Simulation summary

Formula	Symmetry	Case	Theory	Result
La4CaN4H(1 0 1)	I4/m, tetragonal	-	r²SCAN+rVV10	γ_surf 0.98 J/m^2
V2Si2O9	P-3m1	-	r²SCAN	volume 16.4 Å^3/atom
LaTlS2	R-3m, rhombohedral	-	r²SCAN+rVV10	magnetic moment per atom 0.00 Bohr magnetons per atom
HgPd3Te2	P-3m1	-	r²SCAN+rVV10	formation energy -0.19 eV atom⁻¹
Hf4CS	Pnma	(101) surface	r²SCAN	γ_surf 1.75 J/m^2
Tl2SnCl6	Fm-3m	-	r²SCAN+rVV10	calculated E_gap 2.81 eV
CuSbTe2	P63mc	-	r²SCAN+rVV10	calculated density 6.53 g/cc; decomposition energy (negative if stable) 40 meV/atom; cohesion energy 3.05 eV atom⁻¹
Ba2CdB6O12	R-3	-	r²SCAN+rVV10	magnetic moment per atom 0.00 Bohr magnetons per atom